DFT results

## amorphous In-Ga-Zn oxide (In:Ga:Zn = 3:2:1), metal with a share of the trapped electrons at an O vacancy holding one H (charge -1; with two electrons trapped on metals)
LAK ΔSCF on r2SCAN geometries results
remark: not checked against measurements; a learned potential made the glass; without the cell's charged background, about 0.2 eV higher per unit of positive charge; most sites may ionize in a larger cell; some sites include a lasting rearrangement of the glass; most sites are probably less stable than at charge +1
In 3d XPS binding-energy shift from the element's average in the defect-free film (lowest of 39 sites occupied by In): -1.02 eV
In 3d core-level binding energy shift relative to the In average in the defect-free film (maximum over 39 sites where the atom is In): -0.02 eV
mean In 3d core-level binding-energy shift over the 10 sites bonded to 3 O (relative to the In mean in the defect-free film): -0.47 eV
mean In 3d core-level binding-energy shift over the 14 sites bonded to 4 O (relative to the In mean in the defect-free film): -0.45 eV
In 3d XPS binding energy shift from the indium average of the defect-free film, mean of the 3 sites coordinated to 4 O and 1 H: -0.40 eV
mean In 3d core-level binding-energy shift over the 10 sites bonded to 5 O (relative to the In mean in the defect-free film): -0.50 eV

## a-In-Zn-O (cation ratio In:Zn = 5:1), In atom (neighbours O at 2.01, 2.07, 2.08 and 2.13 Å; nearest metal In at 3.42 Å; 2.41 Å from the defect) at an O vacancy (charge +2; the missing O was bonded to 4 In; nearest metals In at 2.4 Å, In at 2.4 Å, In at 2.6 Å, In at 2.7 Å and In at 3.6 Å)
HSE06 ΔSCF on r2SCAN geometries results
remark: not checked against measurements; a learned potential made the glass; without the cell's charged background, about 0.2 eV higher per unit of positive charge
ΔEB(In 3d) with respect to the pristine-film In average: 0.49 eV

## a-In-Zn-O (cation ratio In:Zn = 2:1), In atom (with a share of the trapped electrons; neighbours O at 2.09, 2.20, 2.20 and 2.46 Å; nearest metal In at 3.13 Å; 1.71 Å from the defect) at an O vacancy (charge 0; the missing O was bonded to 3 In and 1 Zn; nearest metals In at 1.7 Å, In at 2.2 Å, Zn at 2.3 Å, In at 2.7 Å and Zn at 3.4 Å)
HSE06 ΔSCF on r2SCAN geometries results
remark: not checked against measurements; a learned potential made the glass; it may ionize in a larger cell
ΔEB(In 3d) with respect to the pristine-film In average: -0.78 eV

## a-In-Ga-O (cation ratio In:Ga = 3:1), In atom (with a share of the trapped electrons; neighbours O at 2.09, 2.15 and 2.32 Å; nearest metal In at 2.85 Å; 3.81 Å from the defect) at interstitial H (charge -1; as a hydroxyl; nearest metals In at 2.5 Å, In at 2.5 Å, In at 2.6 Å, In at 2.8 Å and In at 3.2 Å)
HSE06 ΔSCF on r2SCAN geometries results
remark: not checked against measurements; a learned potential made the glass; metals trap two of the electrons, and in HSE06 such forms are almost never as stable as charge +1; includes a lasting rearrangement of the glass; without the cell's charged background, about 0.2 eV higher per unit of positive charge
ΔEB(In 3d) with respect to the pristine-film In average: -0.15 eV

## amorphous InGaZnO4 of low density (4.75 g/cm³), In atom (neighbours O at 2.09, 2.13, 2.18 and 2.24 Å; H at 1.79 Å; nearest metal Ga at 2.99 Å; 1.79 Å from the defect) at an O vacancy holding two H (charge 0; as two H on metals; the missing O was bonded to 2 In, 1 Ga and 1 Zn; nearest metals In at 2.0 Å, Ga at 2.3 Å, Zn at 2.6 Å, In at 2.6 Å and Zn at 3.5 Å)
HSE06 ΔSCF on r2SCAN geometries results
remark: not checked against measurements; a learned potential made the glass; includes a lasting rearrangement of the glass
ΔEB(In 3d) with respect to the pristine-film In average: 0.31 eV

## a-In-Ga-O (cation ratio In:Ga = 1:2), In atom (with a share of the trapped electrons; neighbours O at 2.06, 2.12, 2.36 and 2.36 Å; nearest metal Ga at 2.60 Å; 3.05 Å from the defect) at interstitial H (charge -1; as a hydroxyl; nearest metals Ga at 2.5 Å, Ga at 2.6 Å, In at 2.8 Å, In at 3.0 Å and In at 3.1 Å)
HSE06 ΔSCF on r2SCAN geometries results
remark: not checked against measurements; a learned potential made the glass; metals trap two of the electrons, and in HSE06 such forms are almost never as stable as charge +1; includes a lasting rearrangement of the glass; without the cell's charged background, about 0.2 eV higher per unit of positive charge
ΔEB(In 3d) with respect to the pristine-film In average: -0.30 eV